First-principles data

| Crystal | Space group | System | Functional | Formation energy ΔEf with the Fermi level at the center of the bandgap [eV] |
|---|---|---|---|---|
| chalcopyrite GaAlAs₂ | No. 122 | Asᵢ center, Δμ at the growth limit of lowest defect ΔHf | r²SCAN with HSE06 band edges | 3.27 |